Simulation summary

## Hf4SnC2P (P-6m2)
r2SCAN results
permittivity at 633 nm (ε1): -0.91
permittivity at 633 nm (ε2): 21

## Tm3Ni7B2 (P63/mmc)
r2SCAN results
permittivity at 633 nm (ε1): -4.8
permittivity at 633 nm (ε2): 23

## RhSnSb (P21/c)
r2SCAN results
permittivity at 633 nm (ε1): 17
permittivity at 633 nm (ε2): 18

## Zr2Ru5SiB2 (P4/mbm)
r2SCAN results
permittivity at 633 nm (ε1): 14
permittivity at 633 nm (ε2): 21

## Li2Ti2RhIrGa2 (P-4m2)
r2SCAN results
permittivity at 633 nm (ε1): 20
permittivity at 633 nm (ε2): 30

## MgAu7Al2 (I4/mmm)
r2SCAN results
permittivity at 633 nm (ε1): -22
permittivity at 633 nm (ε2): 12

## Sc6C2Sb3 (I4/mmm)
r2SCAN results
permittivity at 633 nm (ε1): 11
permittivity at 633 nm (ε2): 11

## Ca3Ni2Zn4 (C2/m)
r2SCAN results
permittivity at 633 nm (ε1): -9.1
permittivity at 633 nm (ε2): 14